At the ωB97X-D3(BJ) level, an intermediate of the gas-phase ligand exchange Pt(acac)2 + SiH(CH3)3 → PtH(acac) + Si(CH3)3(OC(CH3)(CHC(CH3)(O))) (singlet, whose only reacting bonds are the old Pt-O and the new Pt-H; acac: acetylacetonate) shows a d(Si–O) for the bond formed by the reaction of 2.97 Å and a MBO(Si–O) for the bond formed during the reaction of 0.05. At the HSE06 level, Ge on Hf's site near the interface of monoclinic HfO2(001) on amorphous SiO2 (0.5 Å into the monoclinic HfO2 from interface 2, at a site bonded to 7 O) (remark: one site in one model; shallow levels aren't counted) shows a lowest-energy charge state with the Fermi level at the valence-band maximum of monoclinic HfO2 of 2 e and a lowest-formation-energy charge state for EF at the conduction band edge of m-HfO2 of -2 e. According to PBEsol ΔSCF on r2SCAN+rVV10 geometries, a surface Y atom (bonded to 5 O, and to Cl of the adsorbate; 1.5 Å below the adsorbate-free surface's top heavy atom; one of 3 alike) beside reacted SiMe3Cl (split into C3H9Si (on O) and Cl (on Y)) on hydroxylated bixbyite Y2O3(111) surface with 3.1 bridging OH groups per nm² (adsorbed at an areal density of 0.52/nm²) (remark: its lab check passed, but had no case like this; its calibration, in a metal, may not carry over; other products may be lower; less sure for a transition metal in a compound) has an Y 3d5/2 BE (vs. E_vac of the adsorbate-free surface, one-point calibration to experiment) of 160.29 eV. According to r2SCAN on r2SCAN+rVV10 geometries, the reaction B-O + HBr → B-Br + H-O of one molecule with one B-O bond in BPSG (Si28B6P4O75 model, Si:B:P = 14:3:2) (for one 1.35 Å bond taken as typical, with O (linking 1 B and 1 Si at 142°) displaced from the attacked B (3-fold coordinated by O)) (remark: barely checked against measurements; the glass is a bond-switching model; probably about 0.2 eV too low, to judge by coupled cluster on molecules; the highest of 2 saddles) has a reaction barrier measured from the free molecule and the empty glass of 1.87 eV and a barrier height from the molecule's lowest-energy configuration adjacent to the bond of 1.62 eV. At the rev-vdW-DF2//r2SCAN+rVV10 level, atomic N on hydroxylated m-ZrO2(001) (7.5 bridging OH/nm²) (areal density of adsorbates: 0.93 nm⁻²) (remark: not checked against measurements; a bond of the surface opens) shows an adsorption energy (negative if bound) of -2.02 eV and an E_ads (vs. ½ N2) of 3.14 eV. According to rev-vdW-DF2, an ordered monolayer of the thiol C18H38S (R-SH → RS* + ½ H2, R = octadecyl) on clean Re(0001) (packing density 4.36 molecules/nm², 2 per supercell) (remark: this kind of calculation missed its lab check; such tilts were far too large) has a tail tilt ⟨θ⟩ from the surface normal of 41 degrees. At the binary-encounter-Bethe (BEB) theory on G0W0 levels//ωB97X-D3(BJ) level, gaseous InH2(NiPr2) (name: (diisopropylamido)dihydridoindium) (remark: not checked against measurements) shows an electron energy E_max at peak ionization cross section of 73 eV. At the PBEsol on HSE06 geometries level, silicon substituting for indium neighboring oxygen substituting for phosphorus in zinc-blende InP (charge +1, spin 1/2, about Cs symmetry, nucleus: In with 3 P at 2.54 to 2.56 Å, with the most spin, mean of 2 alike) (remark: this charge is never the stable one) shows a N↑ − N↓ in the atom's Voronoi cell of 0.185 electrons. According to rev-vdW-DF2, an ordered monolayer of the carboxylic acid C7H6O2 (R-COOH → RCOO* + ½ H2, R = phenyl) on bare ZrN(100) (4.77 molecules per nm², 2 per cell) has an average number of bonds between adsorbate and surface, Nb of 2 per molecule and an average adsorbate–substrate bond length d(O–Zr) of 2.19 Å. At the LAK with a full core hole on r2SCAN geometries level, an O atom (neighbours Zn at 2.00 Å (which has 4 O), Zn at 2.01 Å (4 O), Zn at 2.06 Å (4 O), In at 2.06 Å (4 O); 2.26 Å from the defect) at an O vacancy (charge +2; the missing O was bonded to 2 In and 2 Zn; nearest metals Zn at 2.2 Å, In at 2.5 Å, In at 2.6 Å, Zn at 2.7 Å and Zn at 3.1 Å) in amorphous In-Zn oxide (In:Zn = 1:2) (1 eV broadening, energy scale calibrated to ZnO's measured peak) (remark: such values missed their lab check; a learned potential made the glass) shows a rising-edge energy at 0.25 Mb in the O K-edge absorption spectrum of 531.56 eV, an intensity-weighted mean energy of the O K-edge absorption (528–548 eV) of 538.38 eV, an O K-edge XANES peak energy (peak 1 of 2) of 534.8 eV and an absorption peak position E_peak at the O K edge (peak 2 of 2) of 542.6 eV. At the RPBE on r2SCAN geometries level, an extra Li atom in amorphous TaC (relaxed from the largest voids, mean over sites) (remark: the same calculation in r2SCAN missed its lab check; a learned potential made the glass; the glass settled further at some sites; single hops understate the barrier to diffusion) shows a lowest barrier for a single hop of 1.60 eV. According to r2SCAN, an O atom (bonded to 2 In and 2 Zn; 3.40 Å from the defect) at interstitial H (charge -1; as a hydroxyl; nearest metals In at 2.2 Å, Zn at 2.3 Å, Zn at 2.3 Å, Zn at 2.5 Å and Zn at 2.8 Å) in amorphous In-Zn-O with In:Zn = 1:1 (remark: such values missed their lab check; a learned potential made the glass; it may ionize in a larger cell; metals trap two of the electrons, and in HSE06 such forms are almost never as stable as charge +1) has a C_Q (e²qQ/h) of ¹⁷O of 4.30 MHz and a quadrupolar asymmetry of 0.59. At the r2SCAN level, an O atom (neighbours Ga at 1.92 Å (which has 5 O), Ga at 1.94 Å (5 O), In at 2.11 Å (5 O), Ga at 2.18 Å (5 O); 2.43 Å from the defect) at an O vacancy holding two H (charge 0; as two H on metals; the missing O was bonded to 1 In and 2 Ga; nearest metals Ga at 2.0 Å, In at 2.0 Å, Ga at 2.4 Å, Ga at 3.0 Å and Ga at 3.2 Å) in amorphous In-Ga-O with In:Ga = 1:5 (remark: such values missed their lab check; a learned potential made the glass) shows a C_Q (e²qQ/h) of ¹⁷O of -2.31 MHz and a quadrupolar asymmetry of 0.85. At the RPBE//rev-vdW-DF2 level, the reaction H2* + Cl* → HCl* + H* on Co/Si-terminated CoSi(100) precovered with 8.5 Cl per nm² (1.17 nm² cell) (remark: the surface itself rearranges; the barrier may be too high, as the path starts above the reactants' lowest state) shows an activation barrier for the back reaction starting from separately adsorbed products of 1.89 eV. At the optB86b-vdW level, a bilayer of HfSSe (S-Hf-Se from the bottom) on ZrS2 in AbC BcA stacking (sites lettered from the bottom, anions in capitals, strained to a common lattice) (remark: not checked against measurements) shows a valence band edge referenced to the upper vacuum level of -5.846 eV and an energy of the conduction band bottom with the top-side vacuum level set to zero of -5.489 eV. At the LAK on r2SCAN geometries level, a Ga atom (bonded to 4 O; 3.66 Å from the defect) at an O vacancy with one H 3.4 Å away (charge +1; as H on metal; the missing O was bonded to 1 In and 3 Ga; the metals nearest to the vacant site are Ga at 1.8 Å, Ga at 2.0 Å, Ga at 2.2 Å, In at 2.7 Å and Ga at 3.3 Å) in amorphous In-Ga oxide (In:Ga = 1:2) (remark: such values missed their lab check; a learned potential made the glass) shows a ⁷¹Ga quadrupole coupling constant (C_Q) of 16.8 MHz.